Compound	Space group	Case	Functional	Remark	Result
BaSnO3	Pm-3m	cubic perovskite structure, in tension along [111], other stresses relaxed	DFT (r2SCAN)	past the first instability in r2SCAN	true stress in tension at 12.5% strain 24.7 GPa; true stress in tension at 15% strain 28.0 GPa; true stress in tension at 17.5% strain 30.9 GPa; true stress in tension at 20% strain 33.3 GPa; true stress in tension at 22.5% strain 35.2 GPa; true stress in tension at 25% strain 36.5 GPa
α-cristobalite SiO2(101) with 4.9 single silanols per nm²	-	band of the Si-O stretch of OH bonded to Si (mixed with the bend of OH bonded to Si; motion of the slab's own bonds; the higher in wavenumber of 2 such; 4 modes per cell), 1.6 nm² cell	DFT (PBEsol)	not checked against measurements; rough, from few k-points	integrated IR absorption intensity per cell, summed over both in-plane polarisations 190 km/mol
NbAs	I41md	free-standing 2.95 nm thick (001) film, 20 atomic layers, unlike faces with the top one Nb-terminated, with 8.3 N atoms/nm² adsorbed in an ordered layer on the top face, 300 K, current along the less conductive in-plane <100> axis	RPBE on rescaled r2SCAN geometries	not checked against measurements	ballistic electrical conductance per unit transverse length 7.35 G₀/nm; specific ballistic conductance Gb/A 0.192 ×10¹⁵ S/m²; conductance per unit cross section relative to bulk in the ballistic limit 3.59; σ/σ_bulk in the constant relaxation time approximation with τ = τ_bulk 2.93; ballistic conductance relative to the clean film along the same crystal direction 0.964
clean Si0.5Ge0.5(100)-p(2×2) with buckled dimers	-	N atom (bonded to 2 C and Hf; one of 2 alike) of intact adsorbed HfCp(NMe2)3, coverage = 0.82/nm2	r2SCAN ΔSCF on r2SCAN+rVV10 geometries	not checked against measurements; one random arrangement of the alloy; partly dissociated, with a bond stretched by over 18%; at best metastable, as a reacted form is lower	core-level shift of N 1s, referenced to N bonded to 2 C and Hf in isolated HfCp(NMe2)3, mean of 3 such atoms -0.29 eV; ΔBE_initial(N 1s) vs. N bonded to 2 C and Hf in gas-phase HfCp(NMe2)3, 3-atom mean 1.23 eV; screening contribution to the N 1s binding-energy shift relative to N bonded to 2 C and Hf in cyclopentadienyltris(dimethylamido)hafnium vapour, averaged over 3 such atoms -1.52 eV